CCSD(T)//ωB97X-D3(BJ) gives the MoBr(CO)₂⁻ + CO channel of dissociative attachment to MoBr(CO)₃ in the gas phase (remark: not checked against measurements) a thermodynamic threshold energy at 0 K of -0.77 eV.
ωB97M-V//ωB97X-D3(BJ) predicts that the electron-induced loss of a singly charged hydrogen cation from gas-phase CuH<sub>2</sub> leaving neutral CuH and 2 free electrons (remark: not checked against measurements) has a thermodynamic threshold energy at 0 K of 14.76 eV.
B2GP-PLYP-D3(BJ)//ωB97X-D3(BJ) gives free-electron attachment to gas-phase Rh(N<sub>2</sub>) producing the atomic rhodium anion and neutral N<sub>2</sub> (remark: not checked against measurements; an atom's spin-orbit lowering may be too small) a thermodynamic threshold energy at 0 K of 0.02 eV.
PBE0-D3(BJ)//ωB97X-D3(BJ) predicts that the gas-phase DEA reaction PbBr<sub>3</sub> + e⁻ → PbBr<sub>2</sub>⁻ + Br (remark: not checked against measurements) has a thermodynamic threshold energy at 0 K of -0.88 eV.